When a (11-20)-oriented Ag<sub>3</sub>Cu surface (space group #166) (film 7.0 angstroms in thickness) is calculated with r2SCAN, the D(E) averaged from about 0.2 eV below to about 0.2 eV above E<sub>F</sub> is 0.260 states/eV per atom.
We ran BEEF-vdW on a two-dimensional (2D) nanosheet of FeTaTe<sub>3</sub> (space group #11) (1 monolayer) and found that its D(E) averaged from about 0.2 eV below to about 0.2 eV above E<sub>F</sub> is 0.368 states/eV per atom and its maximum local spin moment is 2.114 μB.
When a (110)-oriented Mg<sub>4</sub>ZnGa surface (space group #123) (film 4.6 angstroms in thickness) is calculated with r2SCAN+rVV10, the D(E) averaged from about 0.2 eV below to about 0.2 eV above E<sub>F</sub> is 0.453 states/eV per atom.
We ran PBEsol on the (100) surface of CaPd2SiP (space group I4mm) (8.2 Å film) and found that its D(E) averaged from about 0.2 eV below to about 0.2 eV above E<sub>F</sub> is 0.512 states/eV per atom.
We ran MVS on a (110)-oriented FeN<sub>4</sub> surface (space group #2) (film 5.3 angstroms in thickness) and found that its D(E) averaged from about 0.2 eV below to about 0.2 eV above E<sub>F</sub> is 0.419 states/eV per atom, its spin polarisation near the Fermi level is -46.22 % and its maximum local spin moment is 3.461 μB.
When a (001) slab of La<sub>4</sub>GeSb (approximately 9 Å thick, indexed in the ordered unit cell, with P on the outermost Sb sites) is calculated with LDA (remark: doubtful), the D(E) averaged from about 0.2 eV below to about 0.2 eV above E<sub>F</sub> is 1.542 states/eV per atom.
When the (001) surface of Au4Si (space group C2221) (3.9 Å film) is calculated with r2SCAN+SOC, the D(E) averaged from about 0.2 eV below to about 0.2 eV above E<sub>F</sub> is 0.293 states/eV per atom.
When a (010)-oriented Zr<sub>2</sub>ZnSi surface (space group #38) (film 3.8 angstroms in thickness) is calculated with PBEsol, the D(E) averaged from about 0.2 eV below to about 0.2 eV above E<sub>F</sub> is 1.043 states/eV per atom.
When a (101)-oriented Co<sub>3</sub>Pt<sub>2</sub>Al surface (space group #123) (film 10.4 angstroms in thickness) is calculated with HSE06, the D(E) averaged from about 0.2 eV below to about 0.2 eV above E<sub>F</sub> is 0.309 states/eV per atom, the spin polarisation near the Fermi level is -2.11 % and the maximum local spin moment is 2.493 μB.
We ran r2SCAN on a (001)-oriented Sc<sub>5</sub>ZrRu<sub>6</sub> surface (space group #71) (film 6.7 angstroms in thickness) and found that its D(E) averaged from about 0.2 eV below to about 0.2 eV above E<sub>F</sub> is 1.034 states/eV per atom.
We ran vdW-DF2 on a (110)-oriented Pt<sub>3</sub>Cu surface (space group #123) (film 9.7 angstroms in thickness) and found that its D(E) averaged from about 0.2 eV below to about 0.2 eV above E<sub>F</sub> is 1.353 states/eV per atom.
We ran r2SCAN on a (101) film of RhAuIn4 (about 7 Å thick ({111} on the underlying cubic axes)) (remark: doubtful) and found that its D(E) averaged from about 0.2 eV below to about 0.2 eV above E<sub>F</sub> is 0.477 states/eV per atom.
We ran WC on the (110) surface of Y2ScRh3 (space group P4/mmm) (9.3 Å film) and found that its D(E) averaged from about 0.2 eV below to about 0.2 eV above E<sub>F</sub> is 0.675 states/eV per atom.
We ran MVS on Hf<sub>2</sub>Nb<sub>3</sub>C<sub>2</sub>N<sub>3</sub> (space group #12) and found that its D(E) averaged from about 0.2 eV below to about 0.2 eV above E<sub>F</sub> is 0.338 states/eV per atom.
When the (311) surface of Po (space group Pm-3m) (8.0 Å film) is calculated with PBEsol+SOC, the D(E) averaged from about 0.2 eV below to about 0.2 eV above E<sub>F</sub> is 0.550 states/eV per atom.
When a (101) slab of SrNi<sub>2</sub>Ga<sub>2</sub> (approximately 12 Å thick, indexed in the ordered unit cell, with Al on the outermost Ga sites) is calculated with PBEsol, the D(E) averaged from about 0.2 eV below to about 0.2 eV above E<sub>F</sub> is 0.556 states/eV per atom.
When a (110)-oriented Hf<sub>5</sub>Zn surface (space group #123) (film 4.4 angstroms in thickness) is calculated with r2SCAN, the D(E) averaged from about 0.2 eV below to about 0.2 eV above E<sub>F</sub> is 1.245 states/eV per atom.
When TaNbCrRu (space group #99) is calculated with HSE06, the D(E) averaged from about 0.2 eV below to about 0.2 eV above E<sub>F</sub> is 0.230 states/eV per atom and the average v<sub>F</sub> is 5.574 10⁵ m/s.
When a (110)-oriented Co<sub>2</sub>PtNi<sub>2</sub> surface (space group #139) (film 7.3 angstroms in thickness) is calculated with r2SCAN, the D(E) averaged from about 0.2 eV below to about 0.2 eV above E<sub>F</sub> is 1.071 states/eV per atom, the spin polarisation near the Fermi level is -69.03 % and the maximum local spin moment is 2.099 μB.
When FeNiGe (space group P63/mmc) is calculated with r2SCAN (remark: not the ground state), the D(E) averaged from about 0.2 eV below to about 0.2 eV above E<sub>F</sub> is 0.803 states/eV per atom, the spin polarisation near the Fermi level is -64.58 % and the maximum local spin moment is 2.818 μB.
When a (10-10) slab of ScRuIn (approximately 11 Å thick, indexed in the ordered unit cell, with Si on the outermost In sites) is calculated with HSE03, the D(E) averaged from about 0.2 eV below to about 0.2 eV above E<sub>F</sub> is 0.525 states/eV per atom.
When a (100)-oriented YRhPO surface (space group #129) (film 5.9 angstroms in thickness) is calculated with MS-B86bl, the D(E) averaged from about 0.2 eV below to about 0.2 eV above E<sub>F</sub> is 0.479 states/eV per atom.
We ran PBEsol on the (110) surface of Mn2FePdNi2 (space group P4mm) (7.7 Å film) and found that its D(E) averaged from about 0.2 eV below to about 0.2 eV above E<sub>F</sub> is 0.766 states/eV per atom, its spin polarisation near the Fermi level is -49.30 % and its maximum local spin moment is 3.968 μB.
When a (110)-oriented NbRu<sub>5</sub>Al<sub>4</sub> surface (space group #123) (film 6.4 angstroms in thickness) is calculated with HSEsol+SOC, the D(E) averaged from about 0.2 eV below to about 0.2 eV above E<sub>F</sub> is 0.559 states/eV per atom.